Computed values

r2SCAN with HSE06 band edges predicts that a Ge atom occupying a S lattice site (Ge_S) in Zn₄SeS₃ (P4̄3m) (chemically ordered alloy, growth conditions giving the lowest formation energy, Δμ(Ge) = 0 eV, Δμ(S) = -1.97 eV with respect to elemental Ge and S) (remark: not checked against measurements) has a defect formation energy at the valence band maximum (q = +3) of 0.67 eV, a defect formation energy at the valence band maximum (q = +2) of 1.07 eV, a defect formation energy at the valence band maximum (q = +1) of 1.43 eV, a defect formation energy at the valence band maximum (q = 0) of 2.27 eV, a defect formation energy at the valence band maximum (q = -1) of 4.10 eV and a defect formation energy at the valence band maximum (q = -2) of 6.62 eV.